DFT results

When Mn3O4 (I41/amd) is measured, the formation enthalpy is -1387 kJ/mol (298 K). r²SCAN predicts that tetragonal Mn3O4 (space group I4_1/amd) has a formation energy per atom of -2.08 eV per atom.